Computed values

Na3Hg2 [P42/mnm] by r²SCAN => CIE 1976 lightness 90, a* value 1, b* 8, chroma in the CIE L*a*b* colour space 9
TlCdAsTe3 [P21/m, monoclinic] by r²SCAN+rVV10 => electric field gradient V_zz at Tl 5.90 ×10²¹ V/m², asymmetry parameter η of the Tl EFG tensor 0.21, electric field gradient V_zz at Cd -2.87 ×10²¹ V/m², asymmetry parameter η of the Cd EFG tensor 0.62, electric field gradient V_zz at As -6.27 ×10²¹ V/m², asymmetry parameter η of the As EFG tensor 0.62
CuCoFeF6 [P42nm, tetragonal] by r²SCAN+U => Cu–F nearest-neighbor distance 1.94 Å, Co–F nearest-neighbor distance 1.98 Å, Fe–F nearest-neighbor distance 1.98 Å
Cs5LiAs2 [P63/mmc, hexagonal] by r²SCAN+SOC => valence-band spin-splitting energy 0.00 meV, spin-splitting parameter α of the valence band 0.00 eV Å, conduction-band spin splitting Δ_c 0.00 meV, coefficient α of the linear-in-k spin splitting in the conduction band 0.00 eV Å
CaLa3Ni [C2/m, monoclinic] by r²SCAN => d_NN(Ni–Ni) 2.55 Å, La–Ni nearest-neighbor distance 2.86 Å, Ca–La nearest-neighbor distance 3.71 Å
Cs3InBi2 [Ibam] by r²SCAN shifted to the HSE06 gap+SOC => refractive index n along [100] at λ = 589 nm 3.21, RI at 589 nm (along b) 2.75, refractive index n_c at 589 nm 3.17
La2Pd4AlSi3 [P-4m2, tetragonal] by r²SCAN => CIE 1976 lightness 76, a* value 1, b* 6, chroma in the CIE L*a*b* colour space 6
C12H22CoN4O6 [P-1, triclinic] by r²SCAN+rVV10 => E_hull 132 meV per atom, crystal binding energy relative to isolated atoms 4.53 eV per atom, crystallographic density D_x 1.67 g/cm^3
FeBe4Al [F-43m] by r²SCAN => free-carrier plasma frequency 2.45 eV, v_F,rms 2.89 ×10⁵ m/s, ρλ 24.9 ×10⁻¹⁶ Ω m²
Cu4AuGe [Imma, orthorhombic] by r²SCAN => number of 3d electrons per copper atom in filled states 9.8, occupied Cu 3d band centre relative to E_F -3.05 eV, number of 5d electrons per gold atom in filled states 9.7, occupied Au 5d band centre relative to E_F -4.85 eV, number of 4s electrons per germanium atom in filled states 1.7, occupied Ge 4s band centre relative to E_F -8.57 eV
Sc5Mg2Cu2Ag [P4/mbm] by r²SCAN => mean Bader effective charge Q_B of Sc 1.33 e, mean Bader effective charge Q_B of Mg 0.59 e, mean Bader effective charge Q_B of Cu -2.73 e, mean Bader effective charge Q_B of Ag -2.36 e
Cs3Li2Br5 [Imm2, orthorhombic] by r²SCAN+rVV10 => m_e*[100] 0.34 m₀, conduction-band effective mass along c 0.35 m₀, electron m* (∥ b) 0.35 m₀
Sc2MgIn9 [P4/mmm, tetragonal] by r²SCAN => free-carrier plasma frequency 5.74 eV, v_F,rms 7.85 ×10⁵ m/s, ρλ 12.5 ×10⁻¹⁶ Ω m², ħω_p,min 5.64 eV, ω_p,max 5.79 eV, figure of merit ρλ along the optimal transport axis 12.4 ×10⁻¹⁶ Ω m²
Ca2Au4ZnGa3 [P-4m2, tetragonal] by r²SCAN => C11 97.8 GPa, C12 66.0 GPa, C13 79.8 GPa, C33 121 GPa, C44 23.9 GPa, C66 17.4 GPa
LaMg4Ru [Pmma, orthorhombic] by r²SCAN => interband ε_2 at 0.5 eV 71, interband ε_2 at 0.75 eV 49, interband ε_2 at 1 eV 32, interband ε_2 at 1.25 eV 26, interband ε_2 at 1.5 eV 23, interband ε_2 at 2 eV 16
FeCoNi2 [I4/mmm] by r²SCAN => CIE 1976 lightness 84, a* value -1, b* 3, chroma in the CIE L*a*b* colour space 3
SrNbO3 [Cmcm, orthorhombic] by r²SCAN => electronic density of states at the Fermi level N(E_F) 0.21 per eV per atom
NdTaO4 [C2/c, monoclinic] by r²SCAN (remark: 4f levels left out) => bandgap pressure coefficient α_P -2.3 meV/GPa, calculated dE_g/d ln V 0.33 eV, calculated V(∂E_g^dir/∂V) 0.81 eV, bulk modulus under hydrostatic loading 146 GPa
Na2NiV2O4F6·2H2O [P21/c] by r²SCAN+U => mean Bader effective charge Q_B of Na 0.91 e, mean Bader effective charge Q_B of Ni 1.45 e, mean Bader effective charge Q_B of V 2.40 e, mean Bader effective charge Q_B of O -1.02 e, mean Bader effective charge Q_B of H 0.64 e, mean Bader effective charge Q_B of F -0.75 e
VWMoCr [F-43m, cubic] by r²SCAN => ΔH_f 0.01 eV per atom
FrSeH [I4/m] by r²SCAN+rVV10 => number of 1s electrons per hydrogen atom in filled states 0.7, occupied H 1s band centre relative to the VBM -4.88 eV, number of 4p electrons per selenium atom in filled states 4.9, occupied Se 4p band centre relative to the VBM -1.10 eV
Na3Sc2InO6 [C2/m, monoclinic] by r²SCAN => average QTAIM atomic volume of Na 7.9 Å³, average QTAIM atomic volume of Sc 8.4 Å³, average QTAIM atomic volume of In 11.9 Å³, average QTAIM atomic volume of O 15.1 Å³
MgAu4Zn2In [R-3m, rhombohedral] by r²SCAN => real part of the dielectric function at 633 nm -23, imaginary part of the relative permittivity at 633 nm 22
C20H20S4Sn [I-4, tetragonal] by r²SCAN+rVV10 => number of 5s electrons per tin atom in filled states 1.0, occupied Sn 5s band centre relative to the VBM -7.71 eV, number of 5p electrons per tin atom in filled states 1.8, occupied Sn 5p band centre relative to the VBM -3.44 eV, number of 2p electrons per carbon atom in filled states 3.2, occupied C 2p band centre relative to the VBM -4.47 eV
CrTi4Se8 [C2/m, monoclinic] by r²SCAN => ΔH_f -1.26 eV per atom
Ca2Pd3AlSi4 [P-4m2] by r²SCAN => wavelength at the reflectance minimum 440 nm, reflectance at the dip 33 %
RbCoOs2O8 [C2/m, monoclinic] by HSE => calculated E_g 0.00 eV
Hf2Zn [I4/mmm, tetragonal] by r²SCAN => magnitude of the Zn quadrupole coupling constant 3.61 MHz, position of the highest-frequency peak in the zinc NQR spectrum 1.08 MHz
Sr5Zn3 [P4/mmm, tetragonal] by r²SCAN => bulk modulus K 21 GPa
Na3Li3MnI8 [R-3m, rhombohedral] by HSE => magnitude of the largest Mn magnetic moment within atomic spheres 4.65 μ_B
Ca2MgS3 [Immm, orthorhombic] by r²SCAN => C44 39.0 GPa, C55 48.5 GPa, C66 39.7 GPa
Au4GaSn [C2/m] by r²SCAN => ΔH_f -0.06 eV per atom